Simulation summary

| Crystal | Space group | Theory | Remark | Result |
|---|---|---|---|---|
| HfS2 | P63mc | HSE06 | - | calculated lowest direct bandgap 2.81 eV |
| Zn(OH)2 | Pmn21 | r²SCAN+rVV10 | - | calculated lowest direct bandgap 2.71 eV |
| BiCa2H | P4/nmm | HSE06 | - | calculated lowest direct bandgap 1.76 eV |
| BrKO3 | R3m | r2SCAN | - | calculated lowest direct bandgap 4.20 eV |
| CsIrO4 | C2/c | HSE06 | - | calculated lowest direct bandgap 1.91 eV |
| CuNbS3 | C2/m | r²SCAN+rVV10 | - | calculated lowest direct bandgap 0.38 eV |
| Bi2S6SnTl2 | P-31m | HSE06 | - | calculated lowest direct bandgap 1.18 eV |
| LiLu2O4Rb | R3m | r²SCANh | - | calculated lowest direct bandgap 4.66 eV; mass density 7.32 g/cm3; E_hull (compound itself excluded from the hull) 47 meV atom⁻¹ |
| BF4IMg | C2/c | r2SCAN | - | calculated lowest direct bandgap 4.62 eV |
| Ge2H3I3 | P1 | HSE06 | - | calculated lowest direct bandgap 2.62 eV |
| F6HgNi | R-3 | HSE06 | - | calculated lowest direct bandgap 4.18 eV |
| DyF6Rb3 | Fm-3m | HSE06 | 4f levels left out | calculated lowest direct bandgap 7.80 eV |